Computed values

Within r²SCAN, the (411) facet of Sn2GaTa5 [I4/mcm, tetragonal] is found to have a work function of 4.22 eV. The (311) surface of TiMoTc2 [Fm-3m] was studied in r²SCAN, where its work function equals 3.83 eV. The (100) facet of CuZrMg2 [I4/mmm, tetragonal] was studied in r²SCAN, where its work function equals 3.59 eV. Within r²SCAN, the (11-22) surface of HfZr [P-6m2] is found to have a work function of 3.43 eV. Within r²SCAN, the (121) facet of In3Tm2 [P4/m, tetragonal] is found to have a work function of 3.87 eV. Within r²SCAN, the (100) facet of Al5Te4Se4 [F-43m, cubic] is found to have a work function of 5.82 eV. The (111) surface of CaNiGe2 [Cmcm] (no spin) was studied in r²SCAN, where its work function equals 4.08 eV. The (100) facet of TiHfN [Cmmm, orthorhombic] was studied in r²SCAN, where its work function equals 3.62 eV. The (310) surface of Ta2Be [I4/mcm] was studied in r²SCAN, where its work function equals 4.18 eV. The (11-1) facet of Sn4Ni3 [C2/m, monoclinic] (no spin) was studied in r²SCAN, where its work function equals 4.42 eV. The (011) surface of YRh4Ge2 [Pnma] was studied in r²SCAN, where its work function equals 4.18 eV. Within r²SCAN, the (011) facet of GaZrHf2N [Cmcm, orthorhombic] is found to have a work function of 3.71 eV. The (10-10) surface of C14 TiZn2 [P63/mmc] was studied in r²SCAN, where its work function equals 4.41 eV. The (112) surface of SrAg2Sn2 [I4/mmm] was studied in r2SCAN+rVV10, where its work function equals 4.23 eV. Within r²SCAN, the (102) facet of Cu2SrSi2 [I4/mmm, tetragonal] is found to have a work function of 3.16 eV. The (10-10) facet of RuTa8 [R-3, rhombohedral] was studied in r2SCAN+rVV10, where its work function equals 4.84 eV. Within r²SCAN, the (0001) facet of Sn4Ga2Mn6Tm [P6/mmm, hexagonal] is found to have a work function of 4.59 eV. The (101) facet of ScBC [Cmcm, orthorhombic] was studied in r²SCAN, where its work function equals 3.48 eV. Within GGA-PBEsol, the (0001) surface of Y3Rh4Hg [R-3m] is found to have a work function of 4.30 eV. Within r²SCAN, the (131) surface of Tc2Co [Cmcm] is found to have a work function of 4.91 eV. Within r²SCAN, the (2-1-12) facet of Ti6O [P-31c, trigonal] is found to have a work function of 3.99 eV. The (001) facet of In2Ti6O [C2/m, monoclinic] was studied in r²SCAN, where its work function equals 4.35 eV. The (310) facet of NbTi4N4 [I4/m, tetragonal] was studied in r²SCAN, where its work function equals 3.01 eV. The (103) surface of Y3AsSe2 [Immm] was studied in r²SCAN, where its work function equals 2.73 eV. The (103) facet of Cu2AgAsTe4 [I-42m, tetragonal] was studied in r2SCAN+rVV10, where its work function equals 5.09 eV. The (100) facet of Cr3Si-type HgTi3 was studied in r²SCAN, where its work function equals 3.74 eV. Within r²SCAN, the (101) facet of ZrIr2Si [Pnma, orthorhombic] is found to have a work function of 3.73 eV. The (110) surface of Mo5Mn [P4/mmm] was studied in r²SCAN, where its work function equals 4.57 eV. Within r²SCAN, the (110) facet of Sc5BS4 [I4/m, tetragonal] is found to have a work function of 2.92 eV. The (310) facet of CuAl2-type NiTa2 (no spin) was studied in r²SCAN, where its work function equals 4.16 eV. The (11-20) facet of Fe3VSi2 [P-3m1, trigonal] was studied in r²SCAN, where its work function equals 4.60 eV. The (10-10) facet of wurtzite TlAs was studied in r²SCAN, where its work function equals 4.82 eV.